compound; system; functional; remark; result
oxygen vacancy (V_O) close to the interface between amorphous Al2O3 and amorphous SiO2; 0.9 Å into the amorphous SiO2 from interface 1, total charge 0, reaction: Si-Si + HF → Si-F + H-Si; HSE; "one path at one site in one model; not checked against measurements"; "Ea (forward) 1.94 eV; back-reaction barrier, Eb,rev 1.85 eV; reaction energy, ΔE 0.08 eV"
a Ge dangling bond (backed by three Ge) near the interface of SiO2 on Ge(001); 1.1 Å into the Ge from interface 2, total charge 0, reaction: Ge• + H2O → Ge-OH + H; RPBE; "one path at one site in one model; the released atom ends up bonded, not free; a higher saddle may be missing; not checked against measurements"; "Ea (forward) 2.04 eV; back-reaction barrier, Eb,rev 0.64 eV"
missing O atom near the interface of SiO2 on a relaxed Si0.5Ge0.5(001) substrate; 0.1 Å into the Si0.5Ge0.5 from interface 1, total charge 0, reaction: Si-Si + H2 → Si-H + H-Si; HSE; "one path at one site in one model; the reactants have a lower arrangement; not checked against measurements"; "Ea (forward) 1.55 eV; reaction energy, ΔE -0.24 eV"
an O vacancy near the interface of SiO2 on the polar faces of 4H-SiC; 5.6 Å into the amorphous SiO2 from interface 2, the C face, (000-1), of 4H-SiC against SiO2, total charge 0, reaction: Si-Si + H2 → Si-H + H-Si; r2SCAN+rVV10; "one path at one site in one model; not checked against measurements"; "Ea (forward) 2.45 eV; back-reaction barrier, Eb,rev 2.88 eV; reaction energy, ΔE -0.43 eV"
trivalent Si center back-bonded to two Si atoms and one O atom near the Si(001)/HfO2 interface; 0.6 Å into the Si from interface 2, the lower (001) face of Si against HfO2, total charge 0, reaction: Si-H → bare Si + H on a nearby anion; RPBE; "one path at one site in one model; an end point may not be fully relaxed; the same calculation in HSE06 missed its lab check"; "Ea (forward) 1.43 eV; back-reaction barrier, Eb,rev 0.14 eV; reaction energy, ΔE 1.28 eV"
a Si dangling bond (backed by two Si and one O) near the interface of HfSiO4 on Si(001); 0.6 Å into the Si from interface 2, the lower (001) face of Si against HfSiO4, total charge 0, reaction: Si-Cl + H2O → Si-OH + HCl; HISS; "one path at one site in one model; the molecule starts bonded to another atom; more than one step, with one saddle converged; not checked against measurements"; Ea (forward) 1.60 eV
an O vacancy near the interface of amorphous SiO2 on monolayer MoS2; 8.0 Å into the amorphous SiO2 from interface 1, total charge +1, reaction: Si-H-Si → Si-Si + H on a nearby anion; HISS; "one path at one site in one model; may include a change elsewhere in the stack; not checked against measurements"; Ea (forward) 2.74 eV
a Ge dangling bond (backed by two Ge and one O) near the interface of Al2O3 on Ge(001); 0.9 Å into the Ge from interface 1, the upper (001) face of Ge against Al2O3, total charge 0, reaction: Ge• + HCl → Ge-Cl + H; r2SCAN+rVV10; "one path at one site in one model; the released atom ends up bonded, not free; not checked against measurements"; Ea (forward) 0.25 eV
an O vacancy near the interface of SiO2 on Si0.75Ge0.25(001) strained to Si; 2.0 Å into the amorphous SiO2 from interface 1, total charge 0, reaction: Si-Si + NH3 → Si-NH2 + H-Si; r²SCAN; "one path at one site in one model; an end point may not be fully relaxed; may include a change elsewhere in the stack; more than one step, with one saddle converged; not checked against measurements"; Ea (forward) 0.90 eV
intact Ga–O bond close to the Al2O3/GaN(0001) interface; 0.1 Å into the amorphous Al2O3 from interface 1, the Ga face, (0001), of GaN against Al2O3, total charge 0, reaction: among the atoms of Ga-O + HF, a step that breaks Ga-O, Al-F, O-H and Al-F and forms Ga-F, O-H, O-Al and O-Al; HSE; "one path at one site in one model; a more direct path may be much lower; not checked against measurements"; "Ea (forward) 2.02 eV; back-reaction barrier, Eb,rev 0.77 eV"
Si dangling bond (backed by two Si and one O) near the interface of SiO2 on Si(001) under 1.5% biaxial compression; 0.7 Å into the Si from interface 2, total charge 0, reaction: Si• + H2 → Si-H + H; HISS; "one path at one site in one model; the released atom ends up bonded, not free; the same calculation in HSE06 missed its lab check"; "Ea (forward) 0.58 eV; back-reaction barrier, Eb,rev 0.53 eV; reaction energy, ΔE 0.04 eV"
a Ge dangling bond (backed by two Ge and one O) near the interface of GeO2 on Ge(001); 0.9 Å into the Ge from interface 1, total charge 0, reaction: Ge• + HF → Ge-F + H; HSE; "one path at one site in one model; a route with other bond changes is lower; the path isn't fully converged; more than one step, with one saddle converged; not checked against measurements"; Ea (forward) 1.72 eV
oxygen vacancy near the a-SiO2/β-Ga2O3(-201) interface; 5.1 Å into the amorphous SiO2 from interface 1, total charge 0, reaction: Si-Si + H2 → Si-H + H-Si; HISS; "one path at one site in one model; the reactants have a lower arrangement; not checked against measurements"; "Ea (forward) 1.96 eV; reaction energy, ΔE -0.91 eV"
N DB with three Ga back bonds near the Al2SiO5/(0001) GaN interface; 1.0 Å into the GaN from interface 2, the N face, (000-1), of GaN against Al2SiO5, total charge 0, reaction: N-H + H′2 → N-H′ + HH′; r2SCAN+rVV10; "one path at one site in one model; not checked against measurements"; "Ea (forward) 2.14 eV; back-reaction barrier, Eb,rev 2.14 eV; reaction energy, ΔE 0.00 eV"
a Ge dangling bond (backed by two Si and one Ge) near the interface of SiO2 on relaxed Si0.25Ge0.75(001); 0.9 Å into the Si0.25Ge0.75 from interface 1, total charge 0, reaction: Ge-H + H′2 → Ge-H′ + HH′; r2SCAN+rVV10; "one path at one site in one model; the same calculation in HSE06 missed its lab check"; Ea (forward) 2.98 eV
a regular N atom near the interface of Si3N4 on Si(001); 2.3 Å into the amorphous Si3N4 from interface 2, total charge +1, reaction: H in a bond of the channel → H on the interface's N; HSE; "one path at one site in one model; not checked against measurements"; "Ea (forward) 2.22 eV; back-reaction barrier, Eb,rev 2.01 eV; reaction energy, ΔE 0.21 eV"
V_N defect in the interface region of HfO2 on GaN(0001); 0.9 Å into the GaN from interface 2, the N face, (000-1), of GaN against HfO2, total charge +2, reaction: H in the N vacancy → the vacancy + H on a nearby anion; HISS; "one path at one site in one model; not checked against measurements"; Ea (forward) 2.39 eV
threefold-coordinated Ga atom with one dangling bond and three As neighbours, near the interface between Al2O3 and In0.5Ga0.5As(110); 1.2 Å into the In0.5Ga0.5As from interface 1, the upper (110) face of In0.5Ga0.5As against Al2O3, total charge 0, reaction: Ga-H → bare Ga + H on a nearby anion; HISS; "one path at one site in one model; not checked against measurements"; "Ea (forward) 2.83 eV; back-reaction barrier, Eb,rev 1.04 eV; reaction energy, ΔE 1.78 eV"
O vacancy close to the SiO2/Al0.25Ga0.75N interface for the two polar orientations of Al0.25Ga0.75N; 1.4 Å into the amorphous SiO2 from interface 1, the metal face, (0001), of Al0.25Ga0.75N against SiO2, total charge +1, reaction: H in the O vacancy → the vacancy + H on a nearby anion; HISS; "one path at one site in one model; not checked against measurements"; Ea (forward) 3.31 eV
O vacancy close to the SiO2/GaN interface for the two polar orientations of GaN; 6.1 Å into the amorphous SiO2 from interface 1, the Ga face, (0001), of GaN against SiO2, total charge 0, reaction: Si-Si + HF → Si-F + H-Si; r²SCAN; "one path at one site in one model; may include a change elsewhere in the stack; not checked against measurements"; "Ea (forward) 1.09 eV; back-reaction barrier, Eb,rev 4.00 eV; reaction energy, ΔE -2.91 eV"
ordinary Al–O bond near the interface between the Al2O3 film and the In-terminated InAs(001) surface; 2.4 Å into the amorphous Al2O3 from interface 1, the upper cation-terminated (001) face of InAs against Al2O3, total charge 0, reaction: among the atoms of Al-O + H2, a step that breaks O-Al, O-Al, Al-O, Al-O, Al-O, Al-O and H-H and forms In-H, Al-O, Al-O, O-Al and O-H; HSE; "one path at one site in one model; a more direct path may be much lower; an end point may not be fully relaxed; HSE06 and r2SCAN have different tops; not checked against measurements"; "Ea (forward) 0.44 eV; back-reaction barrier, Eb,rev 0.38 eV"
an N dangling bond (backed by two Si) near the interface of Si3N4 on the polar faces of GaN; 2.7 Å into the amorphous Si3N4 from interface 1, the Ga face, (0001), of GaN against Si3N4, total charge 0, reaction: N-H + H′2 → N-H′ + HH′; r2SCAN+rVV10; "one path at one site in one model; only one step of a longer route, starting from an intermediate; not checked against measurements"; "Ea (forward) 1.26 eV; reaction energy, ΔE 0.00 eV"
a regular Al-O bond near the interface of Al2O3 on Si(001); 1.8 Å into the amorphous Al2O3 from interface 1, the upper (001) face of Si against Al2O3, total charge 0, reaction: Al-O + H2 → Al-H + H-O; HSE; "one path at one site in one model; not checked against measurements"; "Ea (forward) 1.38 eV; back-reaction barrier, Eb,rev 0.56 eV; reaction energy, ΔE 0.81 eV"
Ge dangling bond back-bonded to three Ge atoms near the HfO2/Ge(001) interface; 0.6 Å into the Ge from interface 1, the upper (001) face of Ge against HfO2, total charge 0, reaction: Ge-H → bare Ge + H in a nearby bond; HSE; "one path at one site in one model; a route with other bond changes is lower; the bonds that change differ from those named; not checked against measurements"; "Ea (forward) 1.95 eV; back-reaction barrier, Eb,rev 0.75 eV"